Calculated properties

Task: estimate the r2SCAN+U result for NaFeCr2O8 [C2/m].
Answer: distance between the nearest chromium and oxygen atoms 1.59 Å, distance between the nearest iron and oxygen atoms 1.99 Å and distance between the nearest sodium and oxygen atoms 2.41 Å

Task: estimate the r2SCAN result for TiVMoRh [P4mm].
Answer: distance between the nearest vanadium and molybdenum atoms 2.58 Å and distance between the nearest titanium and rhodium atoms 2.67 Å

Q: What does r2SCAN give for Ca3LaPt8 [R3m]?
A: The shortest Pt–Pt distance is 2.71 Å, the distance between the nearest calcium and platinum atoms is 3.11 Å and the distance between the nearest lanthanum and platinum atoms is 3.19 Å.

Task: estimate the r2SCAN result for K3HgZn2F9 [P-3m1].
Answer: distance between the nearest zinc and fluorine atoms 2.00 Å, distance between the nearest mercury and fluorine atoms 2.26 Å and distance between the nearest potassium and fluorine atoms 2.91 Å